crystal & symmetry & system & theory & remark & result \\
\hline
Ca2MgPt7P3 & I-4m2 & neutral Pt vacancy (site 4 of 4), 26-atom cell, from the pure elements & DFT (PBEsol) & - & ΔE$_f$ 1.93 eV \\
ZrSn2S6 & P-31m & - & rVV10 & - & volume 23.8 Å^3/atom \\
HgLi$_2$Br$_4$ & I$\bar{4}$, #82 & - & DFT (PBEsol) & - & volume 28.3 Å^3/atom \\
MnTi$_2$Te$_6$ & - & neutral missing Te atom (next to 1 Mn and 2 Ti) in a sheet, simulation box of 27 atoms & hybrid DFT (HSE06) & doubtful & work function φ 4.58 eV \\
TaRb$_2$FrTe$_4$ & I$\bar{4}$2m, #121 & - & DFT (PBEsol) & - & ΔE$_f$ -0.71 eV per atom \\
Ga$_4$InAs$_2$Sb$_3$ & R3m, #160 & (11$\bar{2}$0) slab, slab thickness = 6.4 Å & DFT-LDA & - & ionization potential (IP) 4.93 eV \\
RhTi$_3$Hf$_2$ & R$\bar{3}$m, #166 & neutral Ti on the Hf site, 24-atom simulation cell, with respect to the elemental phases & optPBE-vdW & doubtful: it includes the strain energy of another functional's geometry & ΔE$_f$ 0.25 eV \\
B2 CuPd & - & Ge incorporated on the Cu sublattice, 1 out of 16 & DFT-LDA & doubtful: it includes the strain energy of another functional's geometry & substitution energy E$_{sub}$ -2.23 eV \\
Ga$_2$Sc$_2$La & Fmmm, #69 & - & optPBE-vdW & - & density of electronic states g(E) within roughly 0.4 eV on either side of the Fermi level 1.069 states/eV per atom \\
ZrNiGeAs & P4/nmm, #129 & (100) slab, slab thickness = 7.4 Å & hybrid DFT (HSE06) & doubtful: it includes the strain energy of another functional's geometry & specific surface energy 1.70 J m⁻² \\
Si$_2$Te$_2$I & P$\bar{1}$, #2 & - & PBEsol+D3(BJ) & - & conduction-band effective mass 0.78 m_0 \\
In$_8$PdY$_2$ & P4/mmm, #123 & Ag incorporated on the In sublattice (site 1 of 3), 1 out of 24 & DFT (r2SCAN) & - & a-axis length 4.642 Å; cell length c 12.01 Å; mean dopant-site bond length (CN = 12) 3.231 Å; change in average atomic volume -0.973 % \\